Computed values

formula; case; method; remark; result
charge-compensated Ca-doped tetragonal Hf₀.₅Zr₀.₅O₂ (P42/nmc) with Ca on 3.12% of cation sites and vacancies on 1.56% of O sites; in-plane lattice fixed to the polar phase's (111) plane at -2% biaxial strain, most stable orientation of this phase, one Zr₁₆Hf₁₅CaO₆₃ special quasirandom structure; r2SCAN+rVV10; "this method missed its lab check; the tetragonal cell is distorted, and is tetragonal only on average"; energy above the polar Pca2_1 film 13.4 meV per formula unit
dissociative ionization of gaseous Ru(CO)₃(NH₃) by electron impact to give Ru(CO)₂(NH₃) + CO⁺ + 2 e⁻; -; B2GP-PLYP-D3(BJ)//ωB97X-D3(BJ); not checked against measurements; thermochemical threshold Eth(0 K) 15.78 eV
stack of MoS2, MoS2 and WS2 (bottom to top) in AbA BcB CaC stacking; sites labeled bottom to top, uppercase for anions and lowercase for cations, strained to the same lattice parameter; rev-vdW-DF2; not checked against measurements; "out-of-plane distance between the interfacial atomic planes of layers 1 and 2 from the bottom 3.017 angstrom; out-of-plane distance between the interfacial atomic planes of layers 2 and 3 from the bottom 3.038 angstrom"
H at the Σ5 (210)[001] symmetric tilt grain boundary in fcc Cu; most stable interstitial site, one solute atom per 0.86 nm²; r2SCAN; this method missed its lab check; segregation energy relative to an interstitial site in bulk Cu (negative = favorable segregation) -0.28 eV
tetragonal (P42/nmc) Hf0.5Zr0.5O2 with Ga on 6.25% of the cation sites and compensating vacancies on 1.56% of the O sites; clamped to the polar phase's (111) plane at -1% biaxial strain, in its own lowest orientation, one quasi-random Hf15Zr15Ga2O63 cell; r2SCAN+rVV10; "this method missed its lab check; the tetragonal cell is distorted, and is tetragonal only on average"; "mean static dielectric constant at fixed strain 36.0; static permittivity normal to the film at fixed strain, with its fourfold axis at about 55° to the film's normal 38.7; lowest principal static dielectric constant at constant strain 18.9; ε2^S (static, ε1^S ≤ ε2^S ≤ ε3^S, principal values) 42.4; maximum principal value of the clamped static dielectric tensor (constant strain) 46.7"
pristine RuAl (110) facet; "surface Ru atom (bonded to H, 6 Al and 4 Ru, and to Si of the adsorbate; 0.1 Å above the adsorbate-free surface's top heavy atom; one of 2 alike) beside reacted SiH2(NMe2)2 (split into C4H12N2Si (on Al and Ru) and 2 × H (on Ru)), coverage 1.00 × 10¹⁴ cm⁻²"; r2SCAN ΔSCF on r2SCAN+rVV10 geometries; "its lab check passed, but had no case like this; other products may be lower"; "Ru 3d5/2 BE shift from the substrate signal 0.24 eV; Ru 3d5/2 core-level shift excluding final-state screening, relative to the same line of the substrate 0.16 eV; final-state contribution to the Ru 3d5/2 core-level shift relative to the substrate peak 0.08 eV"
isolated slab with 6 metal-atom layers built from bulk P21/c Hf₀.₅Zr₀.₅O₂ in the (-111) orientation; Hf and Zr in alternate planes, bare, doped with 1 Ti for Hf per 44 Å² cell, dopants in the second cation layer; r2SCAN+rVV10; "not checked against measurements; the k-mesh can miss a band edge"; "dopant-side surface ionization potential 6.85 eV; ionisation potential of the surface furthest from the dopants 6.80 eV; surface electron affinity on the side of the slab closer to the dopants 3.77 eV; depth of the conduction band minimum below the vacuum level of the far face 3.72 eV; calculated electronic band gap (counting any surface states) 3.08 eV"
Al(CH₃)₂BrCl_ads → Al(CH₃)₂Br_ads + Cl_ads on aluminum-terminated Al₃Ti(110); -; harmonic transition-state theory on r2SCAN+rVV10//rev-vdW-DF2; "the same calculation in rev-vdW-DF2 missed its lab check on barriers; an adsorbate has partly split; the path may rise further; only an estimate, as no saddle converged; further bonds break past the saddle"; log10(k_rev/s⁻¹) at 300 °C, per site at unit coverages 7.7
bulk Ge (Fd-3m) containing P_Ge defects at a site fraction of 1.85% (8.1×10²⁰ cm⁻³); periodic neutral impurities, r2SCAN lattice of the undoped host, spin-orbit coupling neglected, conduction band minimum taken at the L point; HSE06 on r2SCAN geometries; "not checked against measurements; the Fermi level is uncertain; the sampled k-points may miss some valleys"; height of the Fermi level above the conduction band bottom 0.473 eV
the Al adatom on Al-terminated D022 Al3V(101); ideal cut, lowest-energy termination; r2SCAN; "this method missed its lab check on pure metals' adatoms; uses lower magnetic states in which it wasn't relaxed; this ideal face wouldn't be stable in equilibrium"; "diffusion barrier Em along [010] 0.82 eV; hopping barrier across [010] 1.34 eV"
bare Mo(110) surface; "reaction C4H11OSi* + H2 → SiMe3(OMe) + H* at a full inhibitor layer of methoxytrimethylsilane (bound by SiMe3(OMe) → SiC4H11O* + ½ H2; 2.6 per nm²), surface cell area 1.54 nm²"; RPBE//r2SCAN+rVV10; "r2SCAN+rVV10 missed its lab check on layers' densities and losses; a barrierless path may exist; a higher saddle may lie on the way; a lower path may exist; the saddle covers only part of the step"; "ΔE‡ relative to the separated reactants 0.46 eV; largest on-path barrier, referenced to a local minimum along the path 1.58 eV"
low-density amorphous InGaZnO₄ (5.53 g/cm³); "In atom (with a share of the trapped electrons; neighbours O at 2.10, 2.36, 2.55 and 2.60 Å; nearest metal In at 3.32 Å; 1.81 Å from the defect) at an O vacancy (charge 0; the missing O was bonded to 3 In; nearest metals In at 1.8 Å, In at 2.3 Å, In at 2.3 Å, Ga at 3.6 Å and Zn at 3.6 Å)"; r2SCAN; a learned potential made the glass; change in s-orbital occupation in the atomic sphere relative to the same atom in the defect-free structure 0.22